[HISS+SOC] Ga4In3ScO12 [C2/m] (remark: doubtful: it includes the strain energy of another functional's geometry): mixing energy relative to InGaO3 and ScGaO3 in the P63/mmc structure = 6.500 meV atom⁻¹